According to r²SCAN, Cu₃WNbTa (Pm, #6) has a DOS within ~0.2 eV of E_F of 0.706 states/eV per atom, a free-carrier plasma energy averaged over all directions of 5.184 eV and a mean ρ_0 × λ over crystal directions of 9.194 10⁻¹⁶ Ω m². According to BEEF-vdW, Zn5S3SeTe (R3m) (+3% biaxial strain in the (10-10) plane) has a computed band-gap energy of 0.00 eV. According to r2SCAN+D3(BJ)-ATM, NaLiCdI4 (P2/m) has an orientationally averaged electronic relative permittivity ε_r,∞ of 3.967 and a n_∞ (orientational average) of 1.992. At the LDA level, Ga₂PdF₆ (Fm-3m, #225) shows a B_0 of 38 GPa.